- interstitial O atom in the vicinity of the a-HfO$_{2}$/a-In$_{3}$GaZn$_{2}$O$_{8}$ interface, a-HfO$_{2}$ side, 5.1 Å from interface 1, nearest neighbors 2 Hf and 1 O (q = 0), 3 Hf (q = -2): DFT (r2SCAN) (remark: one site in one model; the same calculation in HSE06 missed its lab check) transition level above valence band of amorphous In3GaZn2O8 (0/-2) 0.23 eV
- Zn on Al's site near the interface of amorphous Al2O3 on amorphous In3GaZn2O8, 0.3 Å into the amorphous Al2O3 from interface 1, at a site bonded to 4 O: TASK (remark: one site in one model; one charge is only metastable; involves a charge at which the stack's own anions bond to each other; the same calculation in HSE06 missed its lab check) transition level above valence band of amorphous In3GaZn2O8 (+1/0) -1.01 eV